Calculated properties

Al1 Cd1 In1 O4 [#160] / MACE-MPA-0 (machine-learned potential) / ΔE_f: -2.03 eV atom⁻¹